DFT results

r2SCAN predicts that Ti2CrIr (P4/mmm) has a L* of 78, a CIE 1976 a* coordinate of 1, a b* value of -1 and a CIE 1976 a,b chroma of 1.
r2SCAN predicts that Ru₄Si₃Zn (P4/mmm, #123) has a L* of 66, a CIE 1976 a* coordinate of -4, a b* value of -9 and a CIE 1976 a,b chroma of 10.
r2SCAN predicts that CSbSiY₄ (Cmcm, #63) has a L* of 70, a CIE 1976 a* coordinate of -2, a b* value of 2 and a CIE 1976 a,b chroma of 3.
r2SCAN predicts that MgPtSn2 (P21/m) has a L* of 82, a CIE 1976 a* coordinate of 1, a b* value of 0.00 and a CIE 1976 a,b chroma of 1.
r2SCAN gives HfSi₂Zr (Pmn2₁, #31) a L* of 75, a CIE 1976 a* coordinate of 2, a b* value of 5 and a CIE 1976 a,b chroma of 6.
r2SCAN gives C₂GeNb₄S (P6̄m2, #187) a L* of 79, a CIE 1976 a* coordinate of 0.00, a b* value of 7 and a CIE 1976 a,b chroma of 7.
r2SCAN gives CuIrZr₂ (Fm3̄m, #225) a L* of 71, a CIE 1976 a* coordinate of 7, a b* value of 15 and a CIE 1976 a,b chroma of 17.
r2SCAN predicts that AsNb₃Se₃ (P6₃/m, #176) has a L* of 69, a CIE 1976 a* coordinate of 0.00, a b* value of 3 and a CIE 1976 a,b chroma of 3.
r2SCAN gives Au2AgIn (Fm-3m) a L* of 86, a CIE 1976 a* coordinate of 2, a b* value of -4 and a CIE 1976 a,b chroma of 5.
r2SCAN predicts that AuBaGa₂Sn (Imm2, #44) has a L* of 78, a CIE 1976 a* coordinate of 2, a b* value of 0.00 and a CIE 1976 a,b chroma of 2.
r2SCAN+rVV10 predicts that BiCaInSn (Pmmm, #47) has a L* of 89, a CIE 1976 a* coordinate of -1, a b* value of 3 and a CIE 1976 a,b chroma of 3.
r2SCAN gives RuRh2Pt (I-4m2) a L* of 91, a CIE 1976 a* coordinate of 0.00, a b* value of 1 and a CIE 1976 a,b chroma of 1.
r2SCAN gives Au₂ScSr (P4/mmm, #123) a L* of 69, a CIE 1976 a* coordinate of 9, a b* value of -3 and a CIE 1976 a,b chroma of 10.
r2SCAN gives As₂C₂Ta₃Ti (P3m1, #156) a L* of 77, a CIE 1976 a* coordinate of 2, a b* value of 6 and a CIE 1976 a,b chroma of 6.
r2SCAN predicts that Al₄MgPt₃Sr₂ (P4̄m2, #115) has a L* of 85, a CIE 1976 a* coordinate of 0.00, a b* value of 9 and a CIE 1976 a,b chroma of 9.
r2SCAN predicts that TaZn2Ga4 (I4/mmm) has a L* of 73, a CIE 1976 a* coordinate of -5, a b* value of -5 and a CIE 1976 a,b chroma of 7.